Calculated properties

## KCuO (space group I4/mmm), +3% biaxial strain in the (001) plane
r2SCAN+D3(BJ) results
strain energy: 8.589 meV atom⁻¹
average in-plane normal stress (+ tensile, − compressive): 2.248 GPa

## Zn3S2Te (space group I-4m2, tetragonal), +1.2% biaxial strain in the (001) plane
LDA results
strain energy: 1.605 meV atom⁻¹
average in-plane normal stress (+ tensile, − compressive): 1.067 GPa

## GaAl3BAs5 (space group R3m, rhombohedral), -2.25% biaxial strain in the (0001) plane
r2SCAN results
strain energy: 12.26 meV atom⁻¹
average in-plane normal stress (+ tensile, − compressive): -4.284 GPa

## wurtzite InN (space group P63mc), +3% uniaxial strain along [1-100], other dimensions held
r2SCAN results
strain energy: 9.064 meV atom⁻¹
uniaxial stress (+ tensile, − compressive): 6.420 GPa